| compound | symmetry | case | functional | remark | result |
|---|---|---|---|---|---|
| Na4SSe | P4/mmm | (101) surface, 7.7 Å film | DFT-PBEsol | - | EA 1.81 eV |
| HgNa | - | thin film exposing the (001) face, ≈8 Å thick, Hg → Au substitution at the outermost Hg sites | DFT-PBE | - | average distance from each atom to its closest neighbor 3.037 Å; vertical distance between the top and bottom atoms 5.388 Å; substituent–host nearest-neighbor distance in the film 2.905 Å |
| BaO$_6$PbTi$_2$ | #107 | In substituting for Ti, 1 in every 6 substituted | DFT-PBEsol | - | substitution energy 6.65 eV |
| spinel In$_2$O$_4$Zn | #227 | - | DFT-PBE | - | V/N 13.2 A^3/atom |
| AlCu | #59 | (001) surface plane, 15.5 Å thin film | PBE+D4 | doubtful: it includes the strain energy of another functional's geometry | surface energy σ 1.83 J m-2 |
| TiSiC2 | P3m1 | - | RPBE | - | calculated energy band gap 1.09 eV |
| ordered Hf$_{0.5}$Ti$_{0.5}$N | #12 | - | DFT (LDA) | - | a-axis lattice constant 10.15 Å; cell length b 3.069 Å; lattice parameter c 5.327 Å; density 10.33 g/cm^3; average distance from each atom to its closest neighbor 2.126 Å; conventional unit-cell parameter β 99.91 ° |
| Br$_2$CuLi | #31 | (100) surface plane, 8.0 Å thin film | HSEsol | - | ionization energy 6.41 eV |